With B3LYP-D4/C-PCM with 12 explicit outer waters, we obtain for [Ag(C₂H₈N₂)(OH)] dissolved in water (T-shaped, singlet, ligand bound by 2 amine N; ligand, in any protonation state: ethylenediamine) a mean bond length from Ag to the ligand's amine N of 2.373 Å, a mean bond length from Ag to hydroxide of 2.160 Å, a number of hydrogen bonds donated to the outer waters of 3 and a number of hydrogen bonds accepted from the outer waters of 2.
Calculations on a shorted capacitor of tetragonal (P4mm) BaTiO3 (001) between Pt(001) electrodes (17 cation planes thick, ending in BaO, fcc Pt strained to fit the film, abrupt single-domain model, with Ca in place of all the outermost cations at its top interface, polarized away from the top interface) with PBEsol on r2SCAN+rVV10 geometries (remark: not checked against measurements) yield an out-of-plane electric field in the film (negative if it opposes the polarization) of 0.6 MV/cm.
With HSE06, we obtain for interstitial C near the interface of Al2O3 on 4H-SiC(0001) (0.5 Å into the amorphous Al2O3 from interface 2, the C face, (000-1), of 4H-SiC against Al2O3, bonded to 1 C + 3 Si at charge +2, bonded to 2 Al + 1 C + 1 Si at charge -4) (remark: one site in one model; involves a charge that breaks a bond of the interface's own) a net spin moment (charge state -3) of 1 μB, a length of the C atom's shortest bond, to O (charge state -3) of 1.424 Å, an intrinsic atomic orbital (IAO) charge of the C atom (charge state -3) of -0.16 e and a largest Hirshfeld spin of one atom, on C (charge state -3) of 0.50 μB.
Calculations on an extra Mg atom in amorphous TaN (relaxed from the largest voids, mean over sites) with RPBE on r2SCAN geometries (remark: the same calculation in r2SCAN missed its lab check; a learned potential made the glass; some hops end in hardly any well; single hops understate the barrier to diffusion) yield a barrier of the easiest single hop of 1.59 eV.